First-principles data

Compound	Space group	Case	Theory	Remark	Result
a-In–Ga–Zn–O with cation ratio In:Ga:Zn = 1:4:1	-	O atom (bonded to 2 Ga; to 3 Ga without the defect; 2.44 Å from the defect) at an O vacancy holding one H (charge -1; as H on metal; the missing O was bonded to 3 Ga and 1 Zn; nearest metals Ga at 1.5 Å, Ga at 1.8 Å, Zn at 2.2 Å, Ga at 2.4 Å and Zn at 3.4 Å)	r2SCAN meta-GGA	not checked against measurements; a learned potential made the glass; it may ionize in a larger cell; metals trap two of the electrons, and in HSE06 such forms are almost never as stable as charge +1; without the cell's charged background, about 0.2 eV higher per unit of positive charge; with the core hole its sign may differ	O 1s binding energy shift in the initial-state approximation, relative to the O mean in the pristine film -0.32 eV; initial-state chemical shift of the O 1s XPS binding energy from the same atom's defect-free value -0.18 eV
cleavage of the Al–O bond by H3PO4 in water for the AlCl2(H2O)-OAl(OH)2(H2O) cluster model of Al2O3	-	1 M etchant, 3 more waters treated explicitly, bond from the metal to the incoming group forms first	LC-ωPBE-D3(BJ)/SMD//B3LYP-D4	this method missed its lab check; the change with temperature is unreliable; the metal has fewer neighbors than in many solids, so may react far more easily than its film; the metal may hold too few waters; ωB97M-V's barriers on metals are below measured ones; forms with a further bridge, which can be much lower, were left out	log10 k (Eyring, per bond, k in s⁻¹, 80 °C, 1 M etchant) 7.9; log10 k (Eyring, per bond, k in s⁻¹, 160 °C, 1 M etchant) 8.7
gaseous Mo(CO)5(PH3)	-	name: pentacarbonyl(phosphine)molybdenum	binary-encounter-Bethe (BEB) theory on G0W0 levels//ωB97X-D3(BJ)	not checked against measurements	total electron impact ionisation cross-section at 8 eV 0.0511 Å²; total electron impact ionisation cross-section at 10 eV 1.16 Å²; total electron impact ionisation cross-section at 12 eV 2.25 Å²; total electron impact ionisation cross-section at 15 eV 4.06 Å²; total electron impact ionisation cross-section at 20 eV 9.23 Å²; total electron impact ionisation cross-section at 30 eV 17.3 Å²
the gas-phase ligand exchange Hf(CH3)Cl3 + Al(CH3)3 → Hf(CH3)2Cl2 + Al(CH3)2Cl	-	-	PBE0-D3(BJ)//ωB97X-D3(BJ)	not checked against measurements	ΔH_rxn at 298 K 24.5 kJ/mol
Ni2Si (dinickel silicide)	Pnma	diffusion of interstitial cobalt, cell setting with b < a < c	r2SCAN meta-GGA	not checked against measurements	energy barrier for migration parallel to [010] 0.48 eV; barrier to long-range 3D migration 0.52 eV; highest saddle-point energy along the Co diffusion path relative to bulk Co 4.02 eV; energy of the true interstitial relative to the lowest-energy configuration, in which it occupies a host site 0.10 eV; interstitial migration energy Em along a path that never takes a substitutional site 0.52 eV
cadmoselite (cadmium selenide)	-	cadmium-site rhenium	HSE06 hybrid DFT	spin-orbit coupling matters here, and is left out; less sure for a partly filled d or f shell; a charge may not be stable	(2+/3+) thermodynamic transition level above the valence band edge 0.19 eV; (2+/3+) thermodynamic transition level below the conduction band edge 1.40 eV
alpha-cristobalite SiO2 (101) surface bearing 4.9 F per square nanometre	-	ligand transfer F* + TiBr4 → Br* + TiFBr3, which hands Br to a top Si atom (originally bonded to 3 O and 1 F), periodic surface cell, 1.63 nm² in area	transition-state theory on RPBE//r2SCAN+rVV10	r2SCAN+rVV10 missed its lab check on barriers	log10 of the rate per vacant site in s⁻¹ for barrier crossing from the gas phase, 1 Torr and 150 °C -23.3; log10 of the rate per vacant site in s⁻¹ for barrier crossing from the gas phase, 1 Torr and 250 °C -18.8; log10 of the rate per vacant site in s⁻¹ for barrier crossing from the gas phase, 1 Torr and 350 °C -15.8
chlorinated monoclinic HfO2(-111), with 9.2 Cl per nm²	-	reaction Hf(OiPr)3* + Cl* → Hf vacancy + HfCl(OiPr)3(g) at a top Hf atom (originally bonded to 4 O and 3 Cl), 1.31 nm² cell	r2SCAN+rVV10	not checked against measurements; includes the strain of a crowded layer; may include a rearrangement of the surface	desorption energy of the volatile etch product 2.55 eV
adsorbate-free Ru(0001)	-	Ru atom (bonded to H and 6 C, and to 3 Ru of the surface) of intact adsorbed RuCp2, θ = 0.99 nm⁻²	r2SCAN ΔSCF on r2SCAN+rVV10 geometries	not checked against measurements; partly dissociated, with a bond stretched by over 18%; less sure for a transition metal in a compound	core-level Ru 3d5/2 binding-energy shift (relative to Ru bonded to 10 C in gaseous RuCp2, after adding the adsorbate-free surface's work function) -0.81 eV; initial-state part of the Ru 3d5/2 shift (relative to Ru bonded to 10 C in gaseous RuCp2, after adding the adsorbate-free surface's work function) 2.40 eV; final-state (screening) part of the Ru 3d5/2 shift (relative to Ru bonded to 10 C in gaseous RuCp2, after adding the adsorbate-free surface's work function) -3.21 eV
lanthanum and vanadium co-doped tetragonal-phase ZrO2 (P42/nmc), at 3.12% and 3.12% of cation sites, respectively	-	zero stress, one Zr30LaVO64 special quasirandom structure (SQS)	r2SCAN+rVV10	-	mean Bader charge on La atoms 2.15 e; mean Bader charge on Zr atoms 2.70 e; mean Bader charge on V atoms 2.31 e; mean Bader charge on O atoms -1.33 e
SiO2 on Si0.75Ge0.25(001) strained to the silicon lattice	-	Si dangling bond (backed by two Si and one Ge, a centre of the Pb family) with added F near the interface, z = 0.9 Å into Si0.75Ge0.25, with z = 0 at interface 1	HISS	one site in one model; the site was built around H, so may be tight; a lower structure may be missing; not checked against measurements	ΔE(passivation) with F2 molecules as the source or sink of atoms, for εF at midgap in Si0.75Ge0.25 (negative values exothermic) -5.09 eV; passivation energy using HF, liberating 1/2 H2, negative when exothermic, with EF at gap centre of Si0.75Ge0.25 -2.05 eV
amorphous GaZnO_x (Ga/Zn = 1/5)	-	H atom (of a hydroxyl; nearest O at 0.966 and 2.21 Å; its O has Zn at 1.99 Å (which has 4 O), Zn at 1.99 Å (4 O), Zn at 2.03 Å (4 O)) at an O vacancy holding two H (charge +2; as one H on metal and a hydroxyl; the missing O was bonded to 2 Ga and 1 Zn; nearest metals Ga at 1.7 Å, Zn at 2.0 Å, Ga at 2.9 Å, Zn at 3.0 Å and Ga at 3.3 Å)	r2SCAN meta-GGA	such values missed their lab check, which had only other elements; a learned potential made the glass	NQCC C_Q for ²H 0.299 MHz; asymmetry ηQ of the quadrupole coupling tensor 0.01